With r²SCAN, we obtain for SrCaMnSb2 [Pna21, No. 33] a theoretical least direct gap of 1.06 eV.
Calculations on NiMn2F6 [C2/m] with r2SCAN+U yield a theoretical least direct gap of 3.86 eV.
Calculations on NiMnF6 [Fm-3m, No. 225] with GGA-PBE yield a theoretical least direct gap of 1.00 eV.
In experiments on ZnGeP2 (chalcopyrite, I-42d), the smallest direct gap is 2.34 eV (298 K, at Gamma). With r2SCAN+rVV10, we obtain for zinc germanium phosphide (ZnGeP2) [P-4m2, No. 115] a theoretical least direct gap of 0.64 eV.